First-principles data

crystal & case & method & remark & O 1s binding energy (referenced to the vacuum level of the adsorbate-free surface, calibrated to one measured line) [eV] & O 1s CLS relative to the substrate component [eV] \\
\hline
hydroxylated α-cristobalite SiO$_{2}$(101) (single silanols, 4.9 OH/nm²) & surface O atom (bonded to Si, and to Ta of the adsorbate; 0.3 Å below the adsorbate-free surface's top heavy atom) beside the adsorbed product of the step O-TaCl4* + SiH4 → O-TaHCl3* + SiH3Cl (earlier: TaCl5 binds at O-H and loses Cl as HCl), coverage 0.61 per nm² & HSE06 ΔSCF on r2SCAN+rVV10 geometries & its lab check passed, but had no case like this; the product may have lower forms & 537.63 & -0.32 \\
hydroxyl-covered monoclinic HfO$_{2}$(-111) with OH densities of 2.3 nm⁻² (terminal) and 2.3 nm⁻² (bridging) & surface O atom (bonded to 3 Hf, and to Si of the adsorbate; 1.2 Å below the adsorbate-free surface's top heavy atom) beside intact adsorbed SiH4, coverage 0.76 per nm² & HSE06 ΔSCF on r2SCAN+rVV10 geometries & its lab check passed, but had no case like this & 536.13 & 0.94 \\